Calculated properties

Task: estimate the one-shot HSE06 on r2SCAN+rVV10 orbitals and geometries result for a slab model of the antipolar orthorhombic Pbca HfO₂ (100) surface (free-standing, 6 cation layers) (indexed on a 10.0 × 5.2 × 5.0 Å cell, with 2 NH3 taken up on each face per 26 Å² cell) (remark: this method missed its lab check; sensitive to the arrangement of H; the k-mesh can miss a band edge).
Answer: average bulk-referenced IP of the two surfaces 6.16 eV